DFT results

Calculations on orthorhombic WCrO4 (Cmmm) (uniaxial strain ε = +1% along [001]) with DFT (PBE) yield a net magnetic moment of 0.00 μB/atom.
Calculations on cubic Mn3ZnN (Pm-3m) with DFT (PBEsol) yield a density of states within about 0.2 eV of the Fermi level of 0.783 states/eV per atom, a spin polarisation near the Fermi level of -17.10 % and a largest spin moment on one atom of 1.142 μB. Experiment gives it an ordered moment of 1 μB (cubic, for Mn, 4.2 K, Mn II site).
With PET-OMat-S (machine-learned potential), we obtain for hexagonal TaLiS2 (P63/mmc) a formation energy of -1.06 eV/atom.
Calculations on monoclinic TaNb3N4 (C2/m) (at 5 gigapascals) with SCAN yield a density of states within about 0.2 eV of the Fermi level of 0.358 states/eV per atom.